First-principles data

Formula & System & Theory & Remark & Result \\
\hline
amorphous SiO$_2$ slab bearing 4.1 surface Si-CH$_3$ groups per nm² & reaction Hf(MeCp)2Me(OMe) → Hf(MeCp)2(OMe)* + Me* (opening one of the surface's Si-O bonds; Hf(MeCp)2Me(OMe) = methoxo(methyl)bis(methylcyclopentadienyl)hafnium), 1.45 nm² cell, gas at 10 Pa & transition-state theory on rev-vdW-DF2//r2SCAN+rVV10 & this method missed its lab check on sticking probabilities; a lower path may exist; may include the release of crowding strain; one patch of a glass that a learned potential made; the slab may have a lower form & Arrhenius activation energy of the reaction from the adsorbed state at 250 °C 2.08 eV; decadic logarithm of the rate coefficient in s⁻¹ for reaction out of the adsorbed state at 250 °C -9.5; log10 of the rate constant of the reverse reaction in s⁻¹ at 250 °C -10.2; log10 of the reactive sticking coefficient at 250 °C -22.5 \\
a-Al$_2$O$_3$ with an OH site density of 7.2 sites/nm² & reaction O-H* + MoCl5 → O-MoCl4* + HCl at a full inhibitor layer of pyrrole (bound by pyrrole + OH* → C4H4N* + H2O; 2.7 per nm²), less one molecule per cell,, 1.11 nm² cell, gas at 10 Pa & transition-state theory on optB88-vdW//r2SCAN+rVV10 & not checked against measurements; an unconfirmed saddle; one patch of a glass that a learned potential made; the slab has a lower form; with estimated vibrations & Arrhenius activation energy of the reaction from the adsorbed state at 400 °C 0.89 eV; decadic logarithm of the rate coefficient in s⁻¹ for reaction out of the adsorbed state at 400 °C 6.6; log10 of the rate constant of the reverse reaction in s⁻¹ at 400 °C 10.4; log10 of the reactive sticking coefficient at 400 °C 0.0 \\
amorphous Si$_3$N$_4$ functionalized with fluorine at 4.3 atoms/nm² and NH at 4.3 groups/nm² & reaction F* + BuSH → SBu* + HF (BuSH = butanethiol), 1.16 nm² cell, gas at 10 Pa & transition-state theory on ωB97M-V//r2SCAN+rVV10 & r2SCAN+rVV10 missed its lab check on sticking probabilities; its edge-sharing tetrahedra may be unusually reactive; one patch of a glass that a learned potential made; the slab has a lower form & Arrhenius activation energy of the reaction from the adsorbed state at 250 °C 1.95 eV; decadic logarithm of the rate coefficient in s⁻¹ for reaction out of the adsorbed state at 250 °C -7.5; log10 of the rate constant of the reverse reaction in s⁻¹ at 250 °C 3.9; log10 of the reactive sticking coefficient at 250 °C -17.9 \\
bare Ru(0001) & reaction Ru(dmbd)(CO)3 → C9H9O3Ru* + H* (by C-H scission; Ru(dmbd)(CO)3 = tricarbonyl(2,3-dimethylbutadiene)ruthenium) at a full inhibitor layer of 3-hexyne (bound by hexyne → C6H9* + ½ H2; 3.2 per nm²), less one molecule per cell,, 1.57 nm² cell, gas at 10 Pa & transition-state theory on r2SCAN+rVV10 & not checked against measurements; with estimated vibrations & Arrhenius activation energy of the reaction from the adsorbed state at 250 °C 1.20 eV; log10(ν / s⁻¹) of the reaction out of the adsorbed state at 250 °C 11.7; decadic logarithm of the rate coefficient in s⁻¹ for reaction out of the adsorbed state at 250 °C 0.2; log10 of the reactive sticking coefficient at 250 °C -14.0 \\